DFT results

NbAu2 (I4/mmm)
functional: PBEsol+SOC
near-Fermi-level density of states (DOS, window half-width ≈ 0.4 eV): 0.668 states/eV per atom

ZrCuGe (P4/nmm), Pt incorporated on the Cu sublattice (Pt_Cu), 1/8 substitution
functional: r2SCAN+rVV10
near-Fermi-level density of states (DOS, window half-width ≈ 0.4 eV): 0.375 states/eV per atom

D024 TiPt3 (P63/mmc), Sb incorporated on the Pt sublattice (Sb_Pt) (site 1 of 2), 1/24 substitution
functional: DFT-LDA
remark: doubtful: it includes the strain energy of another functional's geometry
substitution energy E_sub: 2.1 eV

Mg2Zn4S5Se (Cm), neutral S vacancy (V_S) (site 5 of 5), 36-atom cell, μ_i = μ_i(pure element)
functional: HSE
energy of formation: 4.0 eV

Pt3AgCu8 (C2/m)
functional: EAM (force field)
volume per atom: 12 A^3/atom

Rb2NaNbOF5 (I4mm), neutral Rb vacancy (V_Rb), 30 atoms/cell
functional: WC
remark: doubtful: the average over energy may be far from the value at the Fermi level itself, and can even change the other way
near-Fermi-level density of states (DOS, window half-width ≈ 0.4 eV): 0.293 states/eV per atom

niobium diselenide (P-6m2)
functional: SOGGA
near-Fermi-level density of states (DOS, window half-width ≈ 0.4 eV): 0.745 states/eV per atom

Cu2ZrSSeTe (P-1), neutral Cu-on-S antisite (Cu_S), 24-atom cell, μ_i = μ_i(pure element)
functional: r2SCAN+rVV10
energy of formation: 4.5 eV

(100) LaCu3P2 surface (C2/m), 19.8 Å slab
functional: HSE
near-Fermi-level density of states (DOS, window half-width ≈ 0.2 eV): 0.205 states/eV per atom

Zr2Al3 (P4/m), (110) surface, 18.7 Å film
functional: GGA-PBEsol
work function Φ: 3.7 eV

β-Y2Si2O7 (C2/m), Nb substituting for Si, 1 in 6
functional: r²SCAN
net spin magnetic moment per cell: 1 μB

zirconium disulfide (R-3m), two-dimensional crystal, number of layers: 1
functional: HSE06+D3
cleavage energy: 0.2 J/m²